Simulation summary

Li$_{6}$Cd$_{5}$SnSb$_{4}$ (I$\bar{4}$, No. 82), species: H2O O2 by r2SCAN+rVV10 => energy liberated on incorporation of H$_{2}$O 2.01 eV per molecule, H$_{2}$O mass uptake (step 1) 1.2 %, energy liberated on incorporation of O$_{2}$ 8.84 eV per molecule, O$_{2}$ mass uptake (step 1) 1.3 %
ordered Mg$_{0.5}$Cd$_{0.5}$Sb (P2$_{1}$/c, No. 14), temperature: 300 by r2SCAN+rVV10 => κ$_{L}$ along the highest-κ direction at room temperature (r2SCAN, BTE) 1.77 W/mK, average LTC at room temperature excluding isotope scattering, from r2SCAN Boltzmann transport calculations 1.63 W/mK, 4-phonon to total scattering rate ratio for heat-carrying modes (phonon BTE, r2SCAN, 300 K) 10.4 %, κ-weighted median phonon MFP (r2SCAN, BTE, 300 K) 92.3 nm, phononic thermal conductivity κ$_{ph}$ parallel to the crystallographic a axis at room temperature from the BTE at the r2SCAN level 1.72 W/mK, r2SCAN lattice thermal conductivity κ$_{L}$ in the b direction at room temperature from the phonon Boltzmann equation 1.50 W/mK
Li$_{18}$ZnNi$_{3}$Mn$_{4}$(CO$_{3}$)$_{8}$F$_{18}$ (P$\bar{1}$, No. 2) by DFT (r2SCAN) (remark: the magnetic order is undecided) => maximum local magnetic moment 4.26 μ_B, magnetization 0.24 T, energy advantage of parallel spin alignment over the best alternative arrangement -10 meV per magnetic atom
LaSmO$_{2}$Te (I4mm, No. 107) by hybrid DFT (HSE06) (remark: 4f levels left out) => calculated E$_{gap}$ 2.42 eV